PBEsol predicts that erbium substituting for lead in galena (PbS) (sublattice concentration 1/16) has a substitutional energy of -3.24 eV.